With HSE06-D3(BJ)//r2SCAN+rVV10, we obtain for the reaction O-H* + O-VO(OiPr)2* → (O)2VO(OiPr)* + iPrOH (later ligand exchange; following O-H* + VO(OiPr)3 → O-VO(OiPr)2* + iPrOH; the grafted V is bonded to one O of the surface) on a-SiO2 with 4.1 OH/nm² (1.45 nm² cell) (remark: r2SCAN+rVV10 missed its lab check on barriers; one patch of a glass that a learned potential made) a barrier height of 0.86 eV, an Ea,rev (from adsorbed products) of 0.25 eV and a max(Ej − Ei) over all states i and later states j of the reaction path, including the desorbed state of 1.23 eV.